KNaSO4 (P3m1) by DFT-r2SCAN (remark: has imaginary modes) -> min. phonon freq. (imag. as negative) -111 cm-1, highest phonon frequency ω_max 1251 cm-1, frequency of the highest longitudinal optical (LO) mode at the Γ point 1251 cm-1
Ba2F5 (Ibam) by DFT-r2SCAN (remark: has imaginary modes; may be too low, without LO-TO splitting) -> highest phonon frequency ω_max 314 cm-1